{"formula": "SnF2(NH2) → SnF(NH2) + F (gas phase)", "xc": "PBE0-D3(BJ)//ωB97X-D3(BJ)", "remark": "not checked against measurements", "bond dissociation energy (BDE) at 0 K [eV]": 2.93}
{"formula": "Al-doped Ge (Fd-3m, 2.0×10²⁰ cm⁻³, 0.463 at.% substitutional Al)", "case": "periodic charge-neutral doping, pristine r2SCAN lattice constants, SOC not included, using the L-valley conduction band edge", "xc": "r²SCAN", "remark": "not checked against measurements", "change in VBM energy due to doping, with the host atom cores as reference [eV]": 0.026, "unfolded spectral weight of the valence band maximum [%]": 99, "Al character of the VBM [%]": 0.5, "shift of the conduction band minimum on doping, referenced to the host atomic cores [eV]": 0.022, "unfolded spectral weight of the conduction band minimum [%]": 99, "CBM weight on Al [%]": 0.2}
{"formula": "Mo/Si-terminated (100) surface of A15 Mo3Si with one H adatom per cell", "case": "surface unit cell of area 95 Å²", "xc": "LAK + Boltzmann transport", "remark": "the same calculation in r2SCAN missed its lab check on pure metals", "1 - p (0 for a specular surface)": 0.292, "direction-averaged (ρ − ρ_bulk)·d per surface of a thick film [μΩ cm nm]": 5.88, "per-surface coefficient of the 1/thickness term in thick-film resistivity along the less resistive of two perpendicular surface axes [μΩ cm nm]": 5.87, "resistivity increase times film thickness per surface in the thick-film limit, for current along the more resistive of two perpendicular surface axes [μΩ cm nm]": 5.89, "defect cross-section for diffuse scattering [Å²]": 18.3, "Δ(ρt)/n_d with n_d in nm⁻² (clean surface as reference) [μΩ cm nm]": 3.69}
{"formula": "aq. reaction forming Ge(OH)3(OOH) plus Ge(OH)4 from H2O2 plus Ge(OH)3(OGe(OH)3)", "case": "undissociated species, c = 1 mol/L, pure H2O as implicit solvent only", "xc": "DLPNO-CCSD(T)/CBS//B3LYP-D4 plus ωB97M-V/SMD solvation", "remark": "checked against only a few measurements", "ΔG at 25 °C [kJ mol⁻¹]": 13.1}
{"formula": "amorphous In-Ga-O with In:Ga = 1:1", "case": "O atom (neighbours In at 2.03 Å (which has 6 O), In at 2.07 Å (6 O), In at 2.14 Å (6 O)), pristine, quenched model 3, 1 eV broadening, energies calibrated against the measured ZnO peak", "xc": "LAK with a full core hole on r2SCAN geometries", "remark": "such values missed their lab check; a learned potential made the glass", "O K-edge absorption threshold (taken at a cross-section of 0.25 Mb) [eV]": 531.51, "normalized first moment of the O K-edge XAS spectrum over 528–548 eV [eV]": 537.97, "O K-edge XANES peak energy (peak 1 of 2) [eV]": 533.8, "position of the 2nd of 2 oxygen K-edge absorption peaks [eV]": 538.6}
{"formula": "tetragonal NbAl3", "sg": "I4/mmm", "case": "one H atom captured by the Al monovacancy, lowest-energy Al site, H coordinated by 2 Nb and 2 Al", "xc": "r2SCAN+rVV10 on rescaled r2SCAN geometries", "remark": "not checked against measurements", "interstitial H–vacancy binding energy without zero-point correction (positive = attractive) [eV]": 0.87}
{"formula": "monocation [Ni(C7H5O2)(H2O)5]⁺ in water solution", "case": "octahedral, triplet, ligand bound by 1 carboxyl O; ligand, in any protonation state: benzoate", "xc": "B3LYP-D4/C-PCM with 12 explicit outer waters", "mean Ni–O_carboxyl distance [Å]": 2.074, "average Ni–OH₂ bond length [Å]": 2.106, "number of hydrogen bonds donated to outer-sphere water molecules": 9, "number of hydrogen bonds accepted from outer-sphere water molecules": 5}
{"formula": "fluorinated bixbyite In2O3(111) with 3.4 F/nm²", "case": "ligand transfer F* + SiHCl(CH3)2 → H* + SiFCl(CH3)2, which hands H to a top In atom (originally bonded to 3 O and 3 F), surface unit cell of 1.78 nm²", "xc": "r2SCAN+rVV10", "remark": "this method missed its lab check on barriers", "energy barrier from the adsorbed state [eV]": 0.93, "relative energy of the transition state, with the separated reactants as zero [eV]": 0.41, "E_a,rev (from the adsorbed products) [eV]": 0.88, "overall energy barrier, desorption included (largest energy rise from any state to any later state) [eV]": 0.93}